4H-SiC(000-1) with one H on each top C atom, etch step (*Si)3CH + Br(g) → (*Si)3C• + HBr(g) (Br• taking H), periodic surface cell, 0.98 nm² in area; HSE06-D3(BJ)//r2SCAN+rVV10 (remark: not checked against measurements; its electronic state is in doubt; on the hexagonally stacked one of this polytype's two terraces; the gas has taken charge in one state, which semilocal DFT tends to put too low; without the halogen atom's spin-orbit coupling); adsorption energy before reaction (negative if bound) -0.64 eV
α-cristobalite SiO2(101) with 4.9 single silanols per nm², etch step (*O)HfF3 + H2O(g) → *OH + HfF3(OH)(g) (H2O breaking the last Hf-O back bond; once the site has reacted with 2 HF; Hf in place of the reacting Si atom; the site also has a dative bond to *OH), 1.63 nm² cell; HSE06-D3(BJ)//r2SCAN+rVV10 (remark: not checked against measurements; the reference surface relaxed to a lower form); adsorption energy before reaction (negative if bound) -0.76 eV; reaction energy (from the separated reactants to the separated products) 1.43 eV; reaction energy (from the separated reactants to the separated products, at the best site found) 1.32 eV
H-Si(110) surface with each top Si atom singly terminated, etch step (*Si)(*SiH)2Si• + CF4(g) → (*Si)(*SiH)2SiF + CF3(g) (the dangling bond taking F from CF4), simulation box with 1.25 nm² in-plane area; RPBE//r2SCAN+rVV10 (remark: not checked against measurements); adsorption energy before reaction (negative if bound) 0.06 eV; reaction energy (from the separated reactants to the separated products) -0.27 eV; reaction energy (from the separated reactants to the adsorbed products, before desorption) -0.17 eV; desorption energy of the gaseous product -0.10 eV
amorphous HfO2 with 6.7 OH per nm², reaction O-H* + ZnEt2 → O-ZnEt* + C2H6 (first ligand exchange), 1.19 nm² cell; RPBE//r2SCAN+rVV10 (remark: not checked against measurements; one patch of a glass that a learned potential made); adsorption energy before reaction (negative if bound) 0.60 eV; reaction energy (from the separated reactants to the separated products) -0.95 eV; reaction energy (from the separated reactants to the separated products, at the best site found) -0.94 eV; reaction energy (from the separated reactants to the adsorbed products, before desorption) -0.81 eV; desorption energy of the gaseous product -0.14 eV